Computed values

DFT (r2SCAN) predicts that tetragonal TiNb2Ge2 in P4/mbm has a heat of formation of -0.62 eV atom⁻¹.

DFT (r2SCAN) predicts that LaRu2GeN in Cmcm has a heat of formation of -0.71 eV atom⁻¹.

DFT (r2SCAN) gives monoclinic CoNiTe4 in C2/m (remark: doubtful: it includes the strain energy of another functional's geometry) a heat of formation of -0.20 eV atom⁻¹.

DFT-PBEsol gives tetragonal FeCu4Pd4 in I4/mmm a heat of formation of -0.07 eV atom⁻¹.